## Mg₃Ag₄Al [I4/mmm], Ca-for-Mg substitution (Ca(Mg)) (14-fold site), 1 of 15 replaced
mBEEF results
density of states within about 0.4 eV of the Fermi energy: 0.246 states/eV per atom

## CoCu₂Al₄(010) surface [Cm], t_film = 5.5 Å
HSE06 hybrid DFT results
calculated band gap: 0.0 eV

## Sc₄CN [P2/m], neutral C on the N site (C(N)), 24-atom cell, chemical potentials of the pure elements
DFT (PBEsol) results
formation enthalpy: 2.7 eV

## WCoNi₂Si₅ [P3m1]
r2SCAN meta-GGA results
length of lattice vector a: 3.740 angstrom
c-axis lattice parameter: 9.849 angstrom
ρ_calc: 6.968 g/cm3
avg. NN distance r_NN: 2.313 angstrom
minimum distance between any two atoms: 2.273 angstrom

## Sc₂Zr₃N₄ [P-3m1]
r2SCAN meta-GGA results
E_form: -1.9 eV/atom

## In₂GaAlSe₆ [C2/c]
DFT (PBEsol) results
average volume per atom: 26 Å³/atom

## Hf₂Nb₃C₂N₃ [C2/m]
PET-OMAD-S (machine-learned potential) results
E_form: -1.2 eV/atom

## KTlCl4 [I41/a]
HSE06 hybrid DFT results
E_form: -1.2 eV/atom

## Mn2CoAl [F-43m], Cd substituting for Al, 1 in 8
DFT (PBEsol) results
remark: doubtful
substitution energy E_sub: 2.8 eV

## SrMg₆In₆ [C2/m]
DFT (PBEsol) results
density of states within about 0.4 eV of the Fermi energy: 0.391 states/eV per atom

## Mo3GaSe3 [P63/m], Pb substituting for Ga, 1 in 4
PBEsol+DMFT results
largest screened d-shell local moment in the paramagnetic phase: 0.081 μB
largest instantaneous d-shell moment m_inst: 1.710 μB

## Ti₂NbAl₃ [P-3m1]
SevenNet-l3i5 (machine-learned potential) results
frequency of the lowest Γ-point optical mode (negative values denote imaginary frequencies): 95.59 cm^-1

## AuCu₄(110) surface [I4/mmm], t_film = 3.8 Å
DFT (PBEsol) results
workfunction: 5.0 eV

## ordered Cs₀.₅Li₀.₅Cl [P4/nmm]
r2SCAN meta-GGA results
calculated max. energy gap near E_F: 5.902 eV
calculated energy separation between the highest filled and lowest empty states: 5.902 eV

## CuCoSnSe₄ [Imma]
HSE06 hybrid DFT results
calculated band gap: 0.7 eV

## HfZr₃O [R-3m]
r2SCAN meta-GGA results
density of states within about 0.4 eV of the Fermi energy: 0.747 states/eV per atom

## Mg3Au2Ag2 [C2/m]
r2SCAN meta-GGA results
density of states within about 0.4 eV of the Fermi energy: 0.258 states/eV per atom

## SrLaIr [P3m1]
mBEEF results
density of states within about 0.4 eV of the Fermi energy: 0.496 states/eV per atom

## V₂W₅C₂N₅ [P3m1]
DFT (PBEsol) results
bulk modulus: 387 GPa

## CsKZnSn [P21/m], neutral Sn vacancy, 32-atom cell
vdW-DF2 results
cell spin magnetic moment: 0.000 μB
highest spin moment of any atom: 0.000 μB

## palladium ditelluride (PdTe₂) [Pa-3], Bi-for-Te substitution (Bi(Te)), 1 of 16 replaced
SCAN results
remark: doubtful: it includes the strain energy of another functional's geometry
substitution energy E_sub: 0.1 eV

## VIrGa(10-10) surface [P-62m], t_film = 6.2 Å
HISS results
remark: doubtful: the cells may be in different spin or electronic states, so their differences needn't come from the stated change
density of states within about 0.2 eV of the Fermi energy: 0.358 states/eV per atom

## Y₃ScAl₂N₆ [C2/m]
HSE06 hybrid DFT results
G_Hill: 106.4 GPa
Hill-averaged Young's modulus: 263.9 GPa
alloy formation enthalpy from the C2/m parent compounds Sc₂AlN₃ and Y₂AlN₃: 40.32 meV atom⁻¹
VRH Poisson's ratio: 0.240
longitudinal sound velocity v_l (polycrystalline): 7.823 km s⁻¹
polycrystalline shear wave velocity: 4.576 km s⁻¹

## Mg2Sc6CO [Fm-3m]
HSE06 hybrid DFT results
density of states within about 0.4 eV of the Fermi energy: 0.550 states/eV per atom